DFT results

formula	symmetry	functional	θ_D from elastic constants [K]
K2PbBi2	Ibam	PET-MAD-S 1.6 (machine-learned potential)	104.5
ordered Cd0.25Zn0.75O	Pmm2, No. 25	DFT-PBEsol	330.5